crystal; space group; functional; volume [Å³/atom]
Pb4Hg2Se5Te; P-3m1; GGA-PBEsol; 27.2